First-principles data

## polar orthorhombic (Pca21) Hf0.5Zr0.5O2 with Ga on 3.12% of the cation sites and P on 3.12% of the cation sites, stress-free, one quasi-random Hf15Zr15GaPO64 cell, uniform polarization reversal with the polar and spacer layers swapping roles
r2SCAN+rVV10 results
mean travel of the anions relative to the cations: 0.474 Å
effective charge of an anion over its travel: -1.94 e

## Ir(111), with a quarter layer of O in fcc hollows (2×2), Co atom (bonded to 5 C and Co) of intact adsorbed dicobalt hexacarbonyl tert-butylacetylene, coverage 0.98 per nm²
r2SCAN ΔSCF on r2SCAN+rVV10 geometries results
remark: not checked against measurements; at best metastable, as a reacted form is lower; less sure for a transition metal in a compound
core-level Co 2p3/2 binding-energy shift (relative to Co bonded to 5 C and Co in gaseous CCTBA, after adding the adsorbate-free surface's work function): -1.68 eV
initial-state part of the Co 2p3/2 shift (relative to Co bonded to 5 C and Co in gaseous CCTBA, after adding the adsorbate-free surface's work function): 0.52 eV